According to rev-vdW-DF2, the reaction Ti(Cp)* → Ti* + (Cp)* on Si-terminated C54-TiSi2(111) has a Ti–C distance in the transition state, breaking bond of 2.70 Å, a ν_imag of the transition state (magnitude, slab frozen) of 57 cm⁻¹, a q_ads(TS), net Bader charge of 0.50 e and a zero-point vibrational energy correction to the forward reaction barrier of -0.08 eV.

According to rev-vdW-DF2, the reaction Ti(CH₃)Br₃* + H* → TiBr₃* + CH₄* on Al-terminated Al₃Ti(110) has a Ti–C distance in the transition state, breaking bond of 2.30 Å, a r(C···H) of the newly forming bond in the transition structure of 1.54 Å, a ν_imag of the transition state (magnitude, slab frozen) of 846 cm⁻¹, a q_ads(TS), net Bader charge of -1.52 e and a zero-point vibrational energy correction to the forward reaction barrier of -0.01 eV.

According to rev-vdW-DF2, the reaction Ti(cyclo[CCHCHCHCH])(N(CH3)2)3* → Ti(N(CH3)2)3* + cyclo[CCHCHCHCH]* on Al-terminated γ-TiAl(110) (remark: a lower path, on which other bonds change too, may exist; the barrier may be too low, as DFT didn't follow the whole path) has a Ti–C distance in the transition state, breaking bond of 3.33 Å, a ν_imag of the transition state (magnitude, slab frozen) of 43 cm⁻¹, a q_ads(TS), net Bader charge of -1.95 e and a zero-point vibrational energy correction to the forward reaction barrier of -0.02 eV.

According to rev-vdW-DF2, ligand dissociation Ti(N(CH₃)₂)* → Ti* + N(CH₃)₂* on the mixed N/Ti-terminated (100) face of TiN (remark: an earlier saddle may be higher) has a Ti–C distance in the transition state, breaking bond of 3.04 Å, a ν_imag of the transition state (magnitude, slab frozen) of 68 cm⁻¹, a q_ads(TS), net Bader charge of 0.00 e and a zero-point vibrational energy correction to the forward reaction barrier of -0.06 eV.